First-principles data

1. Zn2AuGe in F-43m: rSCAN electronic density of states near the Fermi level (within about 0.2 eV) 0.449 states/eV per atom, mean Fermi velocity ⟨vF⟩ 10.00 10⁵ m/s
2. LaAl2Ge2 in P-3m1: PBEsol electronic density of states near the Fermi level (within about 0.2 eV) 0.371 states/eV per atom, intraband plasma frequency ωp (isotropic average) 4.375 eV, Drude ħω_p (ab-plane component) 5.154 eV, free-carrier plasma energy in the c direction 2.074 eV, ρ0λ averaged over transport directions 17.87 10⁻¹⁶ Ω m², in-plane ρ0 × λ (⊥ c) 13.24 10⁻¹⁶ Ω m²
3. TaNbSi2 in P-6m2: r²SCAN electronic density of states near the Fermi level (within about 0.2 eV) 0.808 states/eV per atom, mean Fermi velocity ⟨vF⟩ 4.133 10⁵ m/s, intraband plasma frequency ωp (isotropic average) 4.739 eV, Drude ħω_p (ab-plane component) 4.129 eV, free-carrier plasma energy in the c direction 5.769 eV, ρ0λ averaged over transport directions 10.68 10⁻¹⁶ Ω m²
4. TiP-type ZrAs in P63/mmc, +1% biaxial strain in the (0001) plane: r²SCAN electronic density of states near the Fermi level (within about 0.2 eV) 0.337 states/eV per atom, energy difference ΔE with respect to the unstrained lattice 2.413 meV per atom, mean in-plane normal stress in the tension-positive convention 1.852 GPa
5. ε-TiH2 in I4/mmm: revPBE electronic density of states near the Fermi level (within about 0.2 eV) 0.373 states/eV per atom
6. Ir2P in Fm-3m: PBE electronic density of states near the Fermi level (within about 0.2 eV) 0.306 states/eV per atom, mean Fermi velocity ⟨vF⟩ 9.747 10⁵ m/s, arithmetic mean of the Voigt and Reuss shear moduli 94.58 GPa, modulus of elasticity (Hill average) 255.0 GPa, C11 588.4 GPa, C12 125.6 GPa
7. NbMo3 in Cmmm: LDA electronic density of states near the Fermi level (within about 0.2 eV) 0.500 states/eV per atom, mean Fermi velocity ⟨vF⟩ 7.309 10⁵ m/s
8. hexagonal TaB2, external pressure of 2 GPa: r²SCAN electronic density of states near the Fermi level (within about 0.2 eV) 0.315 states/eV per atom, mean Fermi velocity ⟨vF⟩ 9.152 10⁵ m/s, intraband plasma frequency ωp (isotropic average) 9.400 eV, Drude ħω_p (ab-plane component) 9.257 eV, free-carrier plasma energy in the c direction 9.680 eV, ρ0λ averaged over transport directions 5.701 10⁻¹⁶ Ω m²
9. LaIn3 in Pm-3m: AM05 electronic density of states near the Fermi level (within about 0.2 eV) 0.527 states/eV per atom
10. Ti2TaNbC4 in P4/mmm: r²SCAN electronic density of states near the Fermi level (within about 0.2 eV) 0.292 states/eV per atom, arithmetic mean of the Voigt and Reuss shear moduli 222.7 GPa, modulus of elasticity (Hill average) 534.4 GPa, C11 587.7 GPa, C12 177.8 GPa, C13 121.5 GPa
11. TiZr3N4 in P4/mmm, on the lattice of HfZr3N4: PBEsol electronic density of states near the Fermi level (within about 0.2 eV) 0.378 states/eV per atom
12. TiNb2 in P-3m1: PBE electronic density of states near the Fermi level (within about 0.2 eV) 1.476 states/eV per atom, mean Fermi velocity ⟨vF⟩ 2.720 10⁵ m/s
13. Ni2C in I4/mcm, cell parameters taken from Ni2B: PBEsol electronic density of states near the Fermi level (within about 0.2 eV) 0.534 states/eV per atom, intraband plasma frequency ωp (isotropic average) 3.456 eV, Drude ħω_p (ab-plane component) 3.701 eV, free-carrier plasma energy in the c direction 2.905 eV, ρ0λ averaged over transport directions 13.68 10⁻¹⁶ Ω m², in-plane ρ0 × λ (⊥ c) 11.79 10⁻¹⁶ Ω m²
14. L12 Ni3Si, -2.4% [110] uniaxial strain: PBE (remark: doubtful) electronic density of states near the Fermi level (within about 0.2 eV) 0.464 states/eV per atom
15. MoP2 in P6/mmm: rSCAN electronic density of states near the Fermi level (within about 0.2 eV) 0.565 states/eV per atom, mean Fermi velocity ⟨vF⟩ 5.832 10⁵ m/s
16. B1 ScS: AM05 electronic density of states near the Fermi level (within about 0.2 eV) 0.503 states/eV per atom, mean Fermi velocity ⟨vF⟩ 7.578 10⁵ m/s, arithmetic mean of the Voigt and Reuss shear moduli 58.13 GPa, modulus of elasticity (Hill average) 148.0 GPa, C11 267.2 GPa, C12 29.71 GPa